Calculated properties

| Crystal | Space group | Theory | Remark | Highest zone-center phonon frequency [cm⁻¹] |
|---|---|---|---|---|
| BaCaIn₂N₂ | Imma | PET-OMAD-S (machine-learned potential) | without LO-TO splitting | 591 |